{"compound": "trigonal indium gallium phosphide (InGa3P4)", "space_group": "P3m1, #156", "system": "-3.6% (10-10) biaxial strain, out-of-plane dimension fixed", "method": "DFT (PBEsol)", "remark": "doubtful", "average high-frequency dielectric constant": 10.24, "direction-averaged n(0)": 3.200}